| Compound | System | Theory | Remark | Distance of closest approach r0 at E = 1000 eV [angstrom] | Distance of closest approach r0 at E = 3000 eV [angstrom] |
|---|---|---|---|---|---|
| pair of neutral S and Ca atoms in vacuum | lowest electronic state found, head-on collision, by centre-of-mass energy | scalar-relativistic Hartree-Fock | not checked against measurements | 0.4503 | 0.2913 |